Simulation summary

crystal; space group; case; theory; remark; result
Cd2HgZnS4; P1, triclinic; neutral mercury vacancy, supercell of 32 atoms; r²SCAN+rVV10; doubtful: the moment doesn't fit the electron count, so bands are partly filled on this k-mesh; "net spin magnetic moment per cell 1.253 μ_B; maximum local spin moment 0.153 μ_B"
Ag5Sn2; P-1, triclinic; zinc replacing silver (next to 8 Ag and 4 Sn), sublattice concentration 1/20; GAM; -; electronic density of states near the Fermi level (within about 0.4 eV) 0.301 states/eV per atom
Ti4N2AsSb; P-6m2, hexagonal; germanium replacing arsenic, sublattice concentration 1/4; LAK; -; electronic density of states near the Fermi level (within about 0.4 eV) 0.511 states/eV per atom
Mg2ZrTi; P4mm; (110) surface, 6.3 Å film; DFT-HSE06; doubtful: it includes the strain energy of another functional's geometry; surface energy per unit area 1.40 J/m2